Calculated properties

Au4Hg2Tl (R-3m)
functional: PBEsol, at 300 K with vibrations
V(300 K) from PBEsol including phonons: 20.92 Å3/atom